Calculated properties

## TiSiC2 (P63mc, #186)
DFT-PBE results
remark: doubtful
harmonic average of the effective mass of holes over crystal directions: 1.625 m₀

## BiOBr (Pnma, #62), +2.25% biaxial strain in the (001) plane, other dimensions held
DFT-r2SCAN results
harmonic average of the effective mass of holes over crystal directions: 1.183 m₀
ΔE vs. the undeformed cell: 6.055 meV per atom
mean in-plane stress σ∥ (positive = tensile): 1.767 GPa

## PbHgTe2 (R3m, #160), +1.2% biaxial strain in the (0001) plane
r2SCAN+D3(BJ) results
harmonic average of the effective mass of holes over crystal directions: 0.441 m₀
ΔE vs. the undeformed cell: 1.936 meV per atom
mean in-plane stress σ∥ (positive = tensile): 0.681 GPa

## Cd2ZnSeTe2 (Imm2, #44), +3% biaxial strain in the (100) plane, other dimensions held
DFT-PBE results
remark: doubtful: the gap is so narrow that the bands may be inverted
harmonic average of the effective mass of holes over crystal directions: 0.075 m₀

## ordered Ge0.25Si0.75O2 (P2/m, #10)
DFT-PBEsol results
harmonic average of the effective mass of holes over crystal directions: 1.279 m₀

## Ga3AlPAs3 (Cm), +0.8% biaxial strain in the (010) plane
PBEsol+D3 results
harmonic average of the effective mass of holes over crystal directions: 0.150 m₀

## LiAg3O2 (R-3m)
r2SCAN+D3(BJ)-ATM results
harmonic average of the effective mass of holes over crystal directions: 0.583 m₀

## Hg2Ta2O7 (Fd-3m)
LDA (VWN) results
remark: doubtful
harmonic average of the effective mass of holes over crystal directions: 1.200 m₀

## ZnSiO3 (Imm2, #44), started as Imm2
r2SCAN+rVV10 results
harmonic average of the effective mass of holes over crystal directions: 1.046 m₀

## ordered PbSe0.5Te0.5 (Pmn21, #31)
DFT (LDA) results
remark: doubtful
harmonic average of the effective mass of holes over crystal directions: 0.130 m₀

## InGaO3 (R-3, #148), +1.6% biaxial strain in the (0001) plane, other dimensions held
PBE+D3(BJ) results
harmonic average of the effective mass of holes over crystal directions: 2.243 m₀

## ordered Ge0.7Si0.3 (R3m, #160), -1% uniaxial strain along [11-20]
DFT-PBEsol results
remark: doubtful: the gap is so narrow that the bands may be inverted
harmonic average of the effective mass of holes over crystal directions: 0.070 m₀

## ordered Ge0.2Si0.8C (I-4, #82), -3% uniaxial strain along [110]
DFT-PBEsol results
harmonic average of the effective mass of holes over crystal directions: 0.482 m₀
ΔE vs. the undeformed cell: 11.99 meV per atom
uniaxial stress (+ tensile, − compressive): -11.37 GPa

## Ti2N2O (Cmc21, #36)
DFT-PBEsol results
remark: doubtful
harmonic average of the effective mass of holes over crystal directions: 1.786 m₀

## ordered In0.125Ga0.625Al0.25S (P3m1, #156)
PBE+D3(BJ) results
harmonic average of the effective mass of holes over crystal directions: 0.568 m₀

## Cu2CdSiSe4 (I-4, #82)
DFT-PBEsol results
harmonic average of the effective mass of holes over crystal directions: 0.160 m₀

## ScCu2InO4 (P-3m1), -1% biaxial strain in the (0001) plane
DFT-PBE results
remark: doubtful
harmonic average of the effective mass of holes over crystal directions: 1.390 m₀

## ordered InGa0.5Al0.5O3 (P-6m2, #187), +0.8% uniaxial strain along [0001]
DFT-PBEsol results
remark: doubtful
harmonic average of the effective mass of holes over crystal directions: 1.832 m₀

## matlockite-type BaFI (P4/nmm, #129), -0.8% uniaxial strain along [100]
PBEsol+D3(BJ) results
remark: doubtful
harmonic average of the effective mass of holes over crystal directions: 0.857 m₀

## ordered Al0.2Ga0.8As (R3m, #160)
DFT-PBE results
harmonic average of the effective mass of holes over crystal directions: 0.067 m₀

## thortveitite-type Mn2P2O7, at 3 GPa
DFT-r2SCAN results
harmonic average of the effective mass of holes over crystal directions: 1.539 m₀
largest single-site spin moment (m_max): 4.579 μ_B

## ordered Sn0.25Si0.75O2 (C2, #5), -3.6% biaxial strain in the (001) plane
revPBE+D3(BJ) results
harmonic average of the effective mass of holes over crystal directions: 3.154 m₀

## ordered Si0.5Ge0.5 (P-3m1, #164), -1.5% uniaxial strain along [0001]
DFT-PBEsol results
harmonic average of the effective mass of holes over crystal directions: 0.177 m₀
ΔE vs. the undeformed cell: 2.668 meV per atom
uniaxial stress (+ tensile, − compressive): -2.629 GPa

## KAuS (Cmcm, #63), -1.6% uniaxial strain along [001]
DFT-PBEsol results
harmonic average of the effective mass of holes over crystal directions: 0.832 m₀

## ordered Ba0.5Ca0.5SnO3 (P4/mmm, #123)
DFT-PBE results
remark: doubtful
harmonic average of the effective mass of holes over crystal directions: 1.081 m₀

## ordered Ga1.5Al0.5O3 (Cm, #8), +1% biaxial strain in the (001) plane
DFT-PBE results
remark: doubtful
harmonic average of the effective mass of holes over crystal directions: 3.735 m₀

## hexagonal K3Sb, at 4 GPa
vdW-DF2 results
remark: doubtful
harmonic average of the effective mass of holes over crystal directions: 1.145 m₀

## RbLaS2 (R-3m, #166), +0.8% uniaxial strain along [0001]
PBE+D3(BJ) results
harmonic average of the effective mass of holes over crystal directions: 0.709 m₀
ΔE vs. the undeformed cell: 0.314 meV per atom
uniaxial stress (+ tensile, − compressive): 0.418 GPa

## Ti2GeO6 (C2, #5)
vdW-DF2 results
remark: doubtful
harmonic average of the effective mass of holes over crystal directions: 3.550 m₀

## BN, sheet
DFT-PBE results
harmonic average of the effective mass of holes over crystal directions: 0.645 m₀

## Ga2GeSiO7 (Cm)
revPBE results
remark: doubtful
harmonic average of the effective mass of holes over crystal directions: 2.101 m₀

## HfSiO4 (Fmmm)
DFT-PBE results
remark: doubtful
harmonic average of the effective mass of holes over crystal directions: 1.791 m₀